SevenNet-l3i5 (machine-learned potential) run on Cu6TeSe6 in R-3m finished: elastic stiffness constant C44 = 21.39 GPa, Poisson's ratio (Hill) = 0.292, longitudinal wave speed cL in a polycrystal = 3.316 km/s, transverse acoustic velocity vT in polycrystalline form = 1.797 km/s, Debye temperature derived from elastic moduli = 214.5 K
PET-OMat-S (machine-learned potential) run on AuZr₆P₂ in P-62m, No. 189 finished: elastic stiffness constant C44 = 56.24 GPa, Poisson's ratio (Hill) = 0.338, longitudinal wave speed cL in a polycrystal = 4.985 km/s, transverse acoustic velocity vT in polycrystalline form = 2.464 km/s, Debye temperature derived from elastic moduli = 304.7 K
vdW-DF3-opt2 run on CaBa₂H₆ in Fm-3m, No. 225 finished: elastic stiffness constant C44 = 15.10 GPa, Poisson's ratio (Hill) = 0.217, longitudinal wave speed cL in a polycrystal = 3.816 km/s, transverse acoustic velocity vT in polycrystalline form = 2.294 km/s, Debye temperature derived from elastic moduli = 296.2 K
DFT (PBEsol) run on CoY₆O₁₂ in R-3, No. 148 finished: elastic stiffness constant C44 = 55.80 GPa, largest atomic spin magnetic moment = 1.567 μB, Poisson's ratio (Hill) = 0.342, longitudinal wave speed cL in a polycrystal = 6.499 km/s, transverse acoustic velocity vT in polycrystalline form = 3.183 km/s, Debye temperature derived from elastic moduli = 454.4 K
PET-OMat-S (machine-learned potential) run on AlGa₂In₂Sb₅ in R3m, No. 160 finished: elastic stiffness constant C44 = 19.90 GPa, Poisson's ratio (Hill) = 0.275, estimated Vickers hardness (empirical correlation) = 3.312 GPa, longitudinal wave speed cL in a polycrystal = 3.723 km/s, transverse acoustic velocity vT in polycrystalline form = 2.072 km/s, Debye temperature derived from elastic moduli = 214.9 K
PET-OMAD-S (machine-learned potential) run on La₂Ge₂Te in R-3m, No. 166 finished: elastic stiffness constant C44 = 38.16 GPa, Poisson's ratio (Hill) = 0.374, longitudinal wave speed cL in a polycrystal = 3.442 km/s, transverse acoustic velocity vT in polycrystalline form = 1.542 km/s, Debye temperature derived from elastic moduli = 172.0 K
SevenNet-l3i5 (machine-learned potential) run on GaAl4N5 in I-4 finished: elastic stiffness constant C44 = 162.9 GPa, Γ-point frequency of the computational cell's topmost phonon branch = 718.2 1/cm, Poisson's ratio (Hill) = 0.263, estimated Vickers hardness (empirical correlation) = 16.40 GPa, longitudinal wave speed cL in a polycrystal = 9.432 km/s, transverse acoustic velocity vT in polycrystalline form = 5.350 km/s
SevenNet-0 (machine-learned potential) run on PdPtRu₂ in P4/mmm, No. 123 finished: elastic stiffness constant C44 = 33.16 GPa, Poisson's ratio (Hill) = 0.441, longitudinal wave speed cL in a polycrystal = 4.543 km/s, transverse acoustic velocity vT in polycrystalline form = 1.478 km/s, Debye temperature derived from elastic moduli = 204.4 K
DFT (PBEsol) run on Al₆ZnCuLa₂ in P4mm, No. 99 finished: elastic stiffness constant C44 = 68.13 GPa, Poisson's ratio (Hill) = 0.240, longitudinal wave speed cL in a polycrystal = 5.621 km/s, transverse acoustic velocity vT in polycrystalline form = 3.286 km/s, Debye temperature derived from elastic moduli = 403.1 K
DFT (PBEsol) run on Hg₃S₂Te in P3m1, No. 156 finished: elastic stiffness constant C44 = 11.24 GPa, Poisson's ratio (Hill) = 0.378, longitudinal wave speed cL in a polycrystal = 2.984 km/s, transverse acoustic velocity vT in polycrystalline form = 1.320 km/s, Debye temperature derived from elastic moduli = 145.7 K
MACE-MPA-0 (machine-learned potential) run on Na2CsNbO4 in I-42m finished: elastic stiffness constant C44 = 16.58 GPa, Poisson's ratio (Hill) = 0.294, longitudinal wave speed cL in a polycrystal = 3.915 km/s, transverse acoustic velocity vT in polycrystalline form = 2.113 km/s, Debye temperature derived from elastic moduli = 263.5 K
PET-OMAD-S (machine-learned potential) run on Bi₄AlIn₃ in R3m, No. 160 finished: elastic stiffness constant C44 = 14.54 GPa, Poisson's ratio (Hill) = 0.306, longitudinal wave speed cL in a polycrystal = 2.889 km/s, transverse acoustic velocity vT in polycrystalline form = 1.527 km/s, Debye temperature derived from elastic moduli = 153.4 K
PET-OMat-S (machine-learned potential) run on SrCuPtGe2 in I-4m2 finished: elastic stiffness constant C44 = 7.24 GPa, Poisson's ratio (Hill) = 0.395, longitudinal wave speed cL in a polycrystal = 3.416 km/s, transverse acoustic velocity vT in polycrystalline form = 1.423 km/s, Debye temperature derived from elastic moduli = 177.2 K
PET-OMat-S (machine-learned potential) run on Al₂Ru₃W in P4/mmm, No. 123 finished: elastic stiffness constant C44 = 119.6 GPa, Poisson's ratio (Hill) = 0.302, longitudinal wave speed cL in a polycrystal = 5.766 km/s, transverse acoustic velocity vT in polycrystalline form = 3.072 km/s, Debye temperature derived from elastic moduli = 423.2 K
DFT (PBEsol) run on WAlYS₆ in P312, No. 149 finished: elastic stiffness constant C44 = 25.89 GPa, Poisson's ratio (Hill) = 0.368, longitudinal wave speed cL in a polycrystal = 4.817 km/s, transverse acoustic velocity vT in polycrystalline form = 2.202 km/s, Debye temperature derived from elastic moduli = 268.6 K
PET-OMAD-S (machine-learned potential) run on B2PSb in I-42d finished: elastic stiffness constant C44 = 113.0 GPa, Poisson's ratio (Hill) = 0.217, estimated Vickers hardness (empirical correlation) = 14.17 GPa, longitudinal wave speed cL in a polycrystal = 7.157 km/s, transverse acoustic velocity vT in polycrystalline form = 4.301 km/s, Debye temperature derived from elastic moduli = 583.9 K
MACE-MPA-0 (machine-learned potential) run on Zr2TaAuN in P4/mmm finished: elastic stiffness constant C44 = 61.83 GPa, Poisson's ratio (Hill) = 0.328, longitudinal wave speed cL in a polycrystal = 4.918 km/s, transverse acoustic velocity vT in polycrystalline form = 2.490 km/s, Debye temperature derived from elastic moduli = 325.1 K
PET-OMat-S (machine-learned potential) run on CoW₂Ta₂ in I4/mmm, No. 139 (remark: not the ground state) finished: elastic stiffness constant C44 = 73.74 GPa, Poisson's ratio (Hill) = 0.351, longitudinal wave speed cL in a polycrystal = 4.534 km/s, transverse acoustic velocity vT in polycrystalline form = 2.175 km/s, Debye temperature derived from elastic moduli = 289.3 K
MACE-MPA-0 (machine-learned potential) run on TiPdB in P-3m1 finished: elastic stiffness constant C44 = 35.83 GPa, Poisson's ratio (Hill) = 0.289, longitudinal wave speed cL in a polycrystal = 5.056 km/s, transverse acoustic velocity vT in polycrystalline form = 2.753 km/s, Debye temperature derived from elastic moduli = 395.6 K
PET-OMAD-S (machine-learned potential) run on InAlLi₂Se₄ in I-4, No. 82 finished: elastic stiffness constant C44 = 21.65 GPa, Poisson's ratio (Hill) = 0.317, longitudinal wave speed cL in a polycrystal = 3.704 km/s, transverse acoustic velocity vT in polycrystalline form = 1.917 km/s, Debye temperature derived from elastic moduli = 220.5 K
Stillinger-Weber (force field) run on Zn₃Cd₄Te₇ in R3m, No. 160 finished: elastic stiffness constant C44 = 16.80 GPa, Poisson's ratio (Hill) = 0.314, longitudinal wave speed cL in a polycrystal = 3.590 km/s, transverse acoustic velocity vT in polycrystalline form = 1.871 km/s, Debye temperature derived from elastic moduli = 197.6 K
SevenNet-0+D3(BJ) (machine-learned potential) run on Bi₂In₂Se₅ in P-3m1, No. 164 finished: elastic stiffness constant C44 = 16.81 GPa, Poisson's ratio (Hill) = 0.368
SevenNet-l3i5 (machine-learned potential) run on Bi₅Ga₄In in I-4m2, No. 119 finished: elastic stiffness constant C44 = 14.13 GPa, Poisson's ratio (Hill) = 0.354, longitudinal wave speed cL in a polycrystal = 2.718 km/s, transverse acoustic velocity vT in polycrystalline form = 1.293 km/s, Debye temperature derived from elastic moduli = 132.7 K
BEEF-vdW run on Hg4Se3Te in R3m finished: elastic stiffness constant C44 = 9.55 GPa, Poisson's ratio (Hill) = 0.357, longitudinal wave speed cL in a polycrystal = 2.602 km/s, transverse acoustic velocity vT in polycrystalline form = 1.226 km/s, Debye temperature derived from elastic moduli = 127.4 K